DFT results

Task: estimate the r2SCAN+rVV10 result for the reaction O-H* + Nb(NtBu)(NEt2)3 → O-Nb(NtBu)(NEt2)2* + HNEt2 (first ligand exchange) on α-cristobalite SiO2(101) slab with 4.9 single Si–OH groups per square nanometer of surface (simulation cell of area 1.63 nm²).
Answer: length of the new Nb-O bond in the product 1.98 Å